{"compound": "In-Ga-Zn oxide (amorphous, 10:1:1 metal atomic ratio)", "system": "O atom (bonded to 2 In and 1 Ga; 2.86 Å from the defect) at interstitial H (charge -1; as H on metal; nearest metals In at 1.8 Å, In at 2.1 Å, Ga at 2.9 Å, In at 3.6 Å and In at 3.7 Å)", "method": "HSE06 on r2SCAN geometries", "remark": "such values missed their lab check; a learned potential made the glass; usually not the lowest form at this charge", "¹⁷O quadrupole coupling constant (C_Q) [MHz]": -3.86}
{"compound": "amorphous In-Ga oxide (In:Ga = 1:2)", "system": "O atom (bonded to 1 In and 2 Ga; 2.44 Å from the defect) at an O vacancy holding one H (charge -1; as H on metal; the missing O was bonded to 1 In and 3 Ga; nearest metals In at 2.0 Å, Ga at 2.1 Å, Ga at 2.2 Å, Ga at 2.4 Å and Ga at 3.2 Å)", "method": "LAK on r2SCAN geometries", "remark": "such values missed their lab check; a learned potential made the glass; metals trap two of the electrons, and in HSE06 such forms are almost never as stable as charge +1", "¹⁷O quadrupole coupling constant (C_Q) [MHz]": 5.19}
{"compound": "Ga2O3 in the amorphous state", "system": "O atom (bonded to 3 Ga at 1.86 to 1.92 Å), sample 4, generated by quenching, no defect introduced", "method": "HSE06 on r2SCAN geometries", "remark": "such values missed their lab check; a learned potential made the glass", "¹⁷O quadrupole coupling constant (C_Q) [MHz]": 6.40}
{"compound": "InGaZnO4 in the amorphous state", "system": "O atom (bonded to 1 In, 1 Ga and 1 Zn; 2.73 Å from the defect) at an O vacancy (charge +2; the missing O was bonded to 2 In and 1 Zn; nearest metals In at 2.0 Å, In at 2.1 Å, Zn at 2.8 Å, Zn at 3.5 Å and Ga at 3.6 Å)", "method": "LAK on r2SCAN geometries", "remark": "such values missed their lab check; a learned potential made the glass; includes a lasting rearrangement of the glass; the sign means little, as η is near 1", "¹⁷O quadrupole coupling constant (C_Q) [MHz]": -3.10}
{"compound": "amorphous In-Ga-Zn oxide (In:Ga:Zn = 1:3:2)", "system": "O atom (bonded to 2 Ga and 2 Zn; 2.91 Å from the defect) at an O vacancy (charge 0; the missing O was bonded to 1 Ga and 3 Zn; nearest metals Zn at 1.4 Å, Ga at 1.6 Å, Zn at 2.0 Å, Zn at 2.0 Å and Ga at 3.1 Å)", "method": "DFT (r2SCAN)", "remark": "such values missed their lab check; a learned potential made the glass; the sign means little, as η is near 1", "¹⁷O quadrupole coupling constant (C_Q) [MHz]": 2.60, "EFG asymmetry parameter η": 0.94}
{"compound": "amorphous In-Zn oxide (In:Zn = 1:1)", "system": "O atom (bonded to 3 In and 1 Zn; 3.15 Å from the defect) at interstitial H (charge +1; as a hydroxyl; nearest metals Zn at 2.5 Å, In at 2.6 Å, In at 2.6 Å, Zn at 2.6 Å and Zn at 2.9 Å)", "method": "HSE06 on r2SCAN geometries", "remark": "such values missed their lab check; a learned potential made the glass; includes a lasting rearrangement of the glass", "¹⁷O quadrupole coupling constant (C_Q) [MHz]": -2.31}
{"compound": "a-GaZnO (Ga:Zn = 1:2)", "system": "O atom (neighbours Ga at 1.81 Å (which has 4 O), Zn at 1.91 Å (4 O), Zn at 1.93 Å (4 O); 2.6 Å from the defect) at interstitial H (charge -1; as H on metal; nearest metals Zn at 1.6 Å, Zn at 1.8 Å, Zn at 2.8 Å, Zn at 3.2 Å and Ga at 3.3 Å)", "method": "DFT (r2SCAN)", "remark": "such values missed their lab check; a learned potential made the glass; usually not the lowest form at this charge; includes a lasting rearrangement of the glass", "¹⁷O quadrupole coupling constant (C_Q) [MHz]": 6.29, "EFG asymmetry parameter η": 0.14}
{"compound": "amorphous In-Ga-Zn oxide (In:Ga:Zn = 2:2:1)", "system": "O atom (bonded to 1 In, 1 Ga and 2 Zn at 1.90 to 2.22 Å), defect-free, quenched sample 7", "method": "r2SCAN with semicore states", "remark": "such values missed their lab check; a learned potential made the glass", "¹⁷O quadrupole coupling constant (C_Q) [MHz]": 1.22}